Calculated properties

* Sn2PbC (I-42d): MS2 near-Fermi-level density of states (DOS, window half-width ≈ 0.4 eV) 0.214 states/eV per atom
* GaInSb₂ (#115): PBEsol (remark: without LO-TO splitting) maximum zone-center phonon frequency (no LO-TO splitting) 207 cm⁻¹
* RhAgCu2 (Pmm2): PET-OMAD-S (machine-learned potential) modulus of rigidity (Hill average) 49.33 GPa, Young's modulus (Voigt–Reuss–Hill average) 134.7 GPa, ν_VRH 0.365, longitudinal wave velocity of the polycrystalline aggregate 4.701 km/s, isotropic aggregate VS 2.167 km/s, Debye temperature ΘD from the average sound velocity 306.4 K
* rock-salt CTi, uniaxial strain ∥ [111]: +2%, transverse dimensions constant: PBEsol (remark: without LO-TO splitting) maximum zone-center phonon frequency (no LO-TO splitting) 535 cm⁻¹
* F₆LiMoNa₂ (#225): MS0 effective mass of electrons 0.60 mₑ
* BPt₂ (#194), (0001) in-plane biaxial strain of +0.75%: r2SCAN cell volume per atom 13 Å3/atom
* Fe₂MnNZn (#123), (110) in-plane biaxial strain of +1%: PBEsol+SOC near-Fermi-level density of states (DOS, window half-width ≈ 0.2 eV) 1.082 states/eV per atom, maximum atom-resolved spin moment 2.931 μ_B, largest single-atom μ_orb (magnitude) 0.068 μ_B
* C₂GaMo₂Ti (#194), keeping the TiMo₂AlC₂ lattice: PBEsol e-ph resistivity at room temperature (I ∥ ab) 33.99 uOhm cm, ρc (phonon-limited, 300 K) 102.8 uOhm cm, electron-phonon coupling constant λ 0.435, 300 K electron mean free path 4.127 nm